Formula & Symmetry & Theory & Remark & ΔE$_f$ [eV atom⁻¹] \\
\hline
rhombohedral AlGa$_2$B$_5$N$_8$ & R3m & HSE06 & - & -0.72 \\
Ti5MoMn6 & Immm & LDA & doubtful: it includes the strain energy of another functional's geometry & -0.27 \\
tetragonal Cu$_2$STe & I-42d & PBEsol & - & -0.11 \\
Sn2PN3 & P21 & WC & doubtful: it includes the strain energy of another functional's geometry & 0.19 \\
hexagonal GaHf$_2$N & P6$_3$/mmc & HSE06 & doubtful: it includes the strain energy of another functional's geometry & -1.17 \\
monoclinic Sn$_6$S$_2$SeTe$_3$ & C2/m & PBEsol & - & -0.36 \\
tetragonal Ag$_8$Ti & I4/mmm & HSE06 & doubtful: it includes the strain energy of another functional's geometry & 0.08 \\
Zr3MoAl2N2 & P3m1 & r²SCAN+D3(BJ)-ATM & - & -0.96 \\
SrRuNiO6 & P312 & HSE06 & doubtful: it includes the strain energy of another functional's geometry & -1.23 \\
monoclinic PtPdTi$_{10}$ & C2/m & HSE06 & - & -0.27 \\
monoclinic La$_4$B$_2$N$_5$ & C2/m & PBEsol+D3(BJ) & doubtful: it includes the strain energy of another functional's geometry & -1.54 \\
CoPd8 & I4/mmm & MACE-MPA-0 (machine-learned potential) & - & 0.01 \\
orthorhombic GaAlSc$_6$O$_2$ & Fmmm & r2SCAN & - & -1.53 \\
monoclinic Nb$_5$TaTe$_8$ & Pm & PET-OMat-S (machine-learned potential) & - & -0.45 \\
Rh3Pt5 & I4/mmm & HSE06 & doubtful: it includes the strain energy of another functional's geometry & 0.00 \\
ZrTiMoPd & F-43m & PBEsol & - & -0.36 \\